First-principles data

Q: What does DFT (r2SCAN) give for Ag3AuSe2 (R32) (remark: without LO-TO splitting)?
A: The maximum zone-center phonon frequency (no LO-TO splitting) is 202 cm⁻¹.